Computed values

Calculations on BaAg2SiTeSe3 (Cm, #8) with r2SCAN+rVV10 yield an electric field gradient (EFG) V_zz at silicon nuclei of 0.85 ×10²¹ V/m², an asymmetry parameter η of the Si EFG tensor of 0.74, an electric field gradient (EFG) V_zz at tellurium nuclei of 36.6 ×10²¹ V/m² and an asymmetry parameter η of the Te EFG tensor of 0.74.

With r2SCAN+U+rVV10, we obtain for MnIn2SnBr6 (P21/c) an electric field gradient (EFG) V_zz at manganese nuclei of -0.44 ×10²¹ V/m², an asymmetry parameter η of the Mn EFG tensor of 0.63, a magnitude of the Mn quadrupole coupling constant of 3.54 MHz, a highest pure quadrupole resonance frequency of manganese of 0.996 MHz, an electric field gradient (EFG) V_zz at indium nuclei of -1.48 ×10²¹ V/m² and an asymmetry parameter η of the In EFG tensor of 0.64.

With DFT (r2SCAN), we obtain for RbLi4Ag3F12 (Im-3, #204) an electric field gradient (EFG) V_zz at rubidium nuclei of 0.00 ×10²¹ V/m², an electric field gradient (EFG) V_zz at lithium nuclei of 0.05 ×10²¹ V/m², an asymmetry parameter η of the Li EFG tensor of 0.00, a magnitude of the Li quadrupole coupling constant of 0.046 MHz, a highest pure quadrupole resonance frequency of lithium of 0.023 MHz and an electric field gradient (EFG) V_zz at silver nuclei of -14.5 ×10²¹ V/m².

Calculations on YScAl3Si2 (Cm) with DFT (r2SCAN) yield an electric field gradient (EFG) V_zz at yttrium nuclei of -3.15 ×10²¹ V/m², an asymmetry parameter η of the Y EFG tensor of 0.69, an electric field gradient (EFG) V_zz at scandium nuclei of -1.14 ×10²¹ V/m², an asymmetry parameter η of the Sc EFG tensor of 0.16, a magnitude of the Sc quadrupole coupling constant of 6.07 MHz and a highest pure quadrupole resonance frequency of scandium of 1.30 MHz.

Calculations on TiTaVO6 (P42nm, #102) with r2SCAN+U yield an electric field gradient (EFG) V_zz at titanium nuclei of 1.41 ×10²¹ V/m², an asymmetry parameter η of the Ti EFG tensor of 0.35, a magnitude of the Ti quadrupole coupling constant of 8.42 MHz, a highest pure quadrupole resonance frequency of titanium of 1.78 MHz, an electric field gradient (EFG) V_zz at tantalum nuclei of -11.2 ×10²¹ V/m² and an asymmetry parameter η of the Ta EFG tensor of 0.92.

With DFT (r2SCAN), we obtain for Ta2Ni3Ir3 (Pmmm) an electric field gradient (EFG) V_zz at tantalum nuclei of 5.84 ×10²¹ V/m², an asymmetry parameter η of the Ta EFG tensor of 0.84, a magnitude of the Ta quadrupole coupling constant of 448 MHz and a highest pure quadrupole resonance frequency of tantalum of 88.7 MHz.

With DFT (r2SCAN), we obtain for La3Pd2CuAl3 (P-62m, #189) an electric field gradient (EFG) V_zz at lanthanum nuclei of 11.1 ×10²¹ V/m², an asymmetry parameter η of the La EFG tensor of 0.88, a magnitude of the La quadrupole coupling constant of 55.2 MHz, a highest pure quadrupole resonance frequency of lanthanum of 10.9 MHz, an electric field gradient (EFG) V_zz at palladium nuclei of 15.9 ×10²¹ V/m² and an asymmetry parameter η of the Pd EFG tensor of 0.00.

With DFT (r2SCAN), we obtain for K3LiZn2F9 (P-3m1, #164) an electric field gradient (EFG) V_zz at lithium nuclei of -0.03 ×10²¹ V/m², an electric field gradient (EFG) V_zz at zinc nuclei of 0.64 ×10²¹ V/m², an asymmetry parameter η of the Zn EFG tensor of 0.00, a magnitude of the Zn quadrupole coupling constant of 1.90 MHz and a highest pure quadrupole resonance frequency of zinc of 0.570 MHz.

With DFT (r2SCAN), we obtain for BaPt4Ge4 (I4/m, #87) an electric field gradient (EFG) V_zz at barium nuclei of 10.6 ×10²¹ V/m², an asymmetry parameter η of the Ba EFG tensor of 0.00, a magnitude of the Ba quadrupole coupling constant of 60.4 MHz, a highest pure quadrupole resonance frequency of barium of 30.2 MHz, an electric field gradient (EFG) V_zz at germanium nuclei of 9.12 ×10²¹ V/m² and an asymmetry parameter η of the Ge EFG tensor of 0.19.

With DFT (r2SCAN), we obtain for CuHg2InS4 (Pmn21) an electric field gradient (EFG) V_zz at copper nuclei of 0.68 ×10²¹ V/m², an asymmetry parameter η of the Cu EFG tensor of 0.53, a magnitude of the Cu quadrupole coupling constant of 3.61 MHz, a highest pure quadrupole resonance frequency of copper of 1.89 MHz, an electric field gradient (EFG) V_zz at indium nuclei of 2.00 ×10²¹ V/m² and an asymmetry parameter η of the In EFG tensor of 0.36.

With DFT (r2SCAN), we obtain for LiPbClF2 (Cmcm, #63) an electric field gradient (EFG) V_zz at lithium nuclei of 0.33 ×10²¹ V/m², an asymmetry parameter η of the Li EFG tensor of 0.06, a magnitude of the Li quadrupole coupling constant of 0.317 MHz, a highest pure quadrupole resonance frequency of lithium of 0.159 MHz, an electric field gradient (EFG) V_zz at lead nuclei of -2.11 ×10²¹ V/m² and an asymmetry parameter η of the Pb EFG tensor of 0.70.

With DFT (r2SCAN), we obtain for Fe2Ir6Zn (P42/mnm) an electric field gradient (EFG) V_zz at iron nuclei of -1.97 ×10²¹ V/m², an asymmetry parameter η of the Fe EFG tensor of 0.78, an electric field gradient (EFG) V_zz at zinc nuclei of -2.07 ×10²¹ V/m², an asymmetry parameter η of the Zn EFG tensor of 0.04, a magnitude of the Zn quadrupole coupling constant of 6.11 MHz and a highest pure quadrupole resonance frequency of zinc of 1.83 MHz.